Simulation summary

## InGaZnO4 in the amorphous phase, O atom (neighbours Zn at 1.95 Å (which has 5 O), In at 2.07 Å (5 O), In at 2.08 Å (6 O)), non-defective cell, melt-quench realization 7, spectrum broadened by 1 eV, photon energies calibrated using the experimental ZnO peak
LAK with a full core hole on r²SCAN geometries results
remark: such values missed their lab check; a learned potential made the glass
onset energy of the oxygen K-edge NEXAFS spectrum at the 0.25 Mb level: 531.08 eV
E_centroid (O K-edge XAS, 528–548 eV): 538.24 eV
O K-edge XAS peak position (1st of 5 peaks): 533.5 eV
O K-edge absorption peak energy (2nd of 5 peaks): 534.8 eV
O K-edge XAS peak energy E_peak (3rd of 5): 538.6 eV
energy position of peak 4 of 5 in the O K-edge X-ray absorption near-edge structure: 540.8 eV

## rhodium (space group Fm-3m), isolated [110] nanowire with a diameter of 0.63 nm, made, 6 atoms/cell
RPBE on rescaled r²SCAN geometries results
remark: functionals differ widely on its moments
maximum magnetic moment per atomic site: 0.62 Bohr magnetons
minimum local magnetic moment (negative if antiparallel to the largest): -0.62 Bohr magnetons
signed sum of atomic magnetic moments in the 6-atom cell: 0.00 Bohr magnetons

## a-In–Ga–Zn–O with cation ratio In:Ga:Zn = 5:1:3, O atom (neighbours Ga at 1.89 Å (which has 4 O), Zn at 2.10 Å (4 O), In at 2.24 Å (6 O), In at 2.27 Å (6 O)), non-defective cell, melt-quench realization 3, spectrum broadened by 1 eV, photon energies calibrated using the experimental ZnO peak
LAK with a full core hole on r²SCAN geometries results
remark: such values missed their lab check; a learned potential made the glass
onset energy of the oxygen K-edge NEXAFS spectrum at the 0.25 Mb level: 531.99 eV
E_centroid (O K-edge XAS, 528–548 eV): 538.21 eV
O K-edge XAS peak position (1st of 2 peaks): 534.7 eV
O K-edge absorption peak energy (2nd of 2 peaks): 538.4 eV

## hydroxylated m-HfO2(-111) slab with 2.3 singly coordinated and 2.3 bridge-bonded OH groups per nm² of surface, surface O atom (bonded to 3 Hf, and to Hf of the adsorbate; 1.1 Å below the adsorbate-free surface's top heavy atom) beside the adsorbed product of the step O-HfI3* + H2O → O-HfI2(OH)* + HI (earlier: HfI4 binds at O-H and loses I as HI), areal coverage of 0.76 per square nanometer
r²SCAN on r²SCAN+rVV10 geometries results
remark: the product may have lower forms
initial-state Bader charge of O (no core hole): -1.33 e
Q_Bader of O (final state, incl. core-hole charge): -0.83 e

## adsorbed CCC on the Ru/Si-terminated (110) surface of CsCl-type RuSi
rev-vdW-DF2 results
shortest C–Si bond length between adsorbate and surface: 1.92 Å
shortest C–Ru bond length between adsorbate and surface: 2.14 Å
intramolecular C–C bond length of the adsorbed species: 1.35 Å

## a-In–Ga–Zn–O with cation ratio In:Ga:Zn = 2:2:1, O atom (bonded to 2 In, 1 Ga and 1 Zn; 2.95 Å from the defect) at interstitial H (charge -1; as H on metal; nearest metals In at 1.7 Å, Ga at 2.5 Å, Ga at 2.6 Å, Ga at 3.3 Å and Ga at 3.3 Å)
r²SCAN results
remark: such values missed their lab check; a learned potential made the glass; the structure isn't a minimum in HSE06; usually not the lowest form at this charge
¹⁷O quadrupole coupling constant (C_Q): -3.14 MHz
asymmetry η_Q of the quadrupole coupling tensor: 0.69

## ruthenium (space group P6_3/mmc), interstitial bromine (Br_i) diffusion
r²SCAN results
remark: not checked against measurements; the small cell strains the interstitial, raising its energy; the small cell strains the saddle, raising its energy
classical energy barrier to three-dimensional migration (no ZPE): 0.98 eV
activation barrier for 3D migration including zero-point vibrational energy: 0.95 eV

## SCl + O⁺ + 2e⁻ channel in the electron ionization of gas-phase SOCl
CCSD(T)//ωB97X-D3(BJ) results
remark: not checked against measurements
thermochemical threshold at 0 K: 18.20 eV

## surface decomposition of SiH2I2* to SiHI2* + H* on the Si termination of NiSi2(111)
RPBE//rev-vdW-DF2 results
remark: not checked against measurements
Δ_rE for separately adsorbed species: -0.78 eV

## In-Ga-O in the amorphous phase (In:Ga at. ratio 1:2), O atom (bonded to 2 In and 1 Ga; to 2 In and 2 Ga without the defect; 2.52 Å from the defect) at an O vacancy (charge +2; the missing O was bonded to 1 In and 2 Ga; nearest metals Ga at 1.7 Å, Ga at 1.9 Å, In at 2.2 Å, In at 3.2 Å and Ga at 3.5 Å)
HSE06 on r²SCAN geometries results
remark: such values missed their lab check; a learned potential made the glass
¹⁷O quadrupole coupling constant (C_Q): 4.12 MHz

## In-Zn-O in the amorphous phase (In:Zn at. ratio 2:1), O atom (bonded to 3 In and 1 Zn at 1.94 to 2.42 Å), quenched, defect-free, sample ID 1
r²SCAN results
remark: such values missed their lab check; a learned potential made the glass
¹⁷O quadrupole coupling constant (C_Q): -2.92 MHz
asymmetry η_Q of the quadrupole coupling tensor: 0.66

## Si–Si bond oxidation by H2O2 in the presence of HF in water (Si(SiH3)2(OH)-SiH3 cluster model of Si), extra explicit H2O: 3, etchant: 1 M and preassociated, oxidation: single-step
r²SCAN-D4/SMD//B3LYP-D4 results
remark: this method missed its lab check
free energy of the pre-reaction complex with respect to the isolated reactants at 25 °C: 17.1 kJ/mol
Gibbs energy of the transition state relative to the separated reactants (2 Si-O bonds form, Si-Si breaks, O-O breaks and 3 H transfers, 25 °C): 61.5 kJ/mol
G(product complex) − G(separated reactants) at 25 °C: -494.9 kJ/mol

## polar Pca2₁ Hf0.5Zr0.5O2 containing B on 12.5% of cation sites together with compensating O-site vacancies on 3.12% of O sites, σ = 0, single SQS configuration, Hf14Zr14B4O62
r²SCAN results
mean strain-clamped static permittivity, electronic plus ionic: 22.7
static dielectric constant along the long a axis at fixed strain: 18.8
constant-strain static dielectric constant, b-axis component: 23.1
static dielectric constant parallel to the polarization axis c at constant strain: 26.2

## OH(ads) → H(ads) + O(ads) on Mo(110) with 10.7 O atoms per nm² preadsorbed, 1.12 nm² of surface per periodic cell
harmonic transition-state theory on RPBE//rev-vdW-DF2 results
remark: the layer rearranges into a lower form than its reference; the layer has a lower arrangement that the search missed
log10 of the site-normalized backward rate constant in s⁻¹ at unit coverages, 300 °C: -1.4

## zinc-blende gallium arsenide, point defect S_As
HSE results
remark: this method missed its lab check
highest stable defect charge state: 1 e
lowest stable charge state q: 0.00 e

## the reaction TaNBr* + H* → TaN* + HBr* on N-terminated ε-TaN(10-11)
harmonic transition-state theory on rev-vdW-DF2 results
remark: this method missed its lab check on barriers; probably too high; only an estimate, as no saddle converged
log10 of the forward rate coefficient in s⁻¹ per surface site at 200 °C, for unit coverages of the reactants: -21.3
log10 of the forward rate coefficient in s⁻¹ per surface site at 300 °C, for unit coverages of the reactants: -15.1
log10 of the forward rate coefficient in s⁻¹ per surface site at 400 °C, for unit coverages of the reactants: -10.8
log10 of the site-normalized backward rate constant in s⁻¹ at unit coverages, 300 °C: 8.5

## gas-phase dissociative electron attachment e⁻ + SiMe3(acac) → SiMe2(acac)⁻ (rearranged) + CH3, acac: acetylacetonato
ωB97M-V//ωB97X-D3(BJ) results
remark: not checked against measurements
thermochemical threshold at 0 K: 1.85 eV

## decomposition of chemisorbed or physisorbed CH3CCCCH2 to surface-bound CH2CCCCH2 and H on Co/Si-terminated CoSi2(110)
r²SCAN+rVV10//rev-vdW-DF2 results
remark: the same calculation in rev-vdW-DF2 missed its lab check
barrier height from the adsorbed reactant to the transition state: 0.74 eV

## substrate-free Hf0.5Zr0.5O2 film 5 cation layers thick, cut parallel to the (111) plane of the monoclinic P21/c crystal, Hf planes alternating with Zr planes, H2O coverage: 5 per 49 Å² cell on each face
r²SCAN+rVV10 results
remark: not checked against measurements; some molecules are loosely bound and turn easily; sensitive to the arrangement of H
magnitude of the vacuum potential step across the slab: 0.09 eV
IE shift vs. bare film (from bulk E_v, avg. of both faces): -1.85 eV

## gaseous AlH2(NiPr2), name: (diisopropylamido)dihydridoaluminium
r²SCAN-D4//ωB97X-D3(BJ) results
remark: not checked against measurements
adiabatic IE: 7.35 eV

## Si3Ge (space group P-4m2) in which As replaces 3.12% of the Ge atoms (3.8×10²⁰ cm⁻³), ordered alloy, neutral dopants in a periodic supercell, undoped r2SCAN lattice parameters, without SOC
TASK on r²SCAN geometries results
remark: the same calculation in HSE06 missed its lab check; the sampled k-points may miss some valleys
Fermi level position above the VBM: 1.035 eV
electron optical effective mass: 0.427 m_e
unscreened plasma energy ħω_p: 1.10 eV

## bixbyite indium oxide (space group Ia-3), H_i–F_i complex, charge 0, C1 symmetry, local vibrational mode: the highest of 6, mainly a stretch of O-H
RPBE at r²SCAN's lattice results
wave number within the harmonic approximation: 3368 1/cm

## a-In–Ga–Zn–O with cation ratio In:Ga:Zn = 1:3:2, Zn atom (with a share of the trapped electrons; neighbours O at 1.93, 2.00 and 2.07 Å; nearest metal Ga at 2.33 Å; 2.52 Å from the defect) at interstitial H (charge -1; as a hydroxyl; nearest metals Ga at 2.5 Å, Zn at 2.5 Å, Ga at 2.6 Å, In at 3.0 Å and Zn at 3.4 Å)
r²SCAN results
remark: such values missed their lab check; a learned potential made the glass; metals trap two of the electrons, and in HSE06 such forms are almost never as stable as charge +1
zinc-67 quadrupolar coupling C_Q: -17.7 MHz
asymmetry η_Q of the quadrupole coupling tensor: 0.84

## amorphous Al2O3 with 7.2×10¹⁴ F atoms/cm², reaction Al* + F* + H(Me2amd)(g) → Al(Me2amd)* + HF(g) (Me2amd = N,N'-dimethylacetamidinate) at a top Al atom (originally bonded to 2 O and 2 F), simulation cell with a 1.11 nm² cross-section parallel to the surface
HSE06-D3(BJ)//r²SCAN+rVV10 results
remark: not checked against measurements; one patch of a glass that a learned potential made; the surface is metastable, as it has a lower form
energy change on ligand uptake: -0.41 eV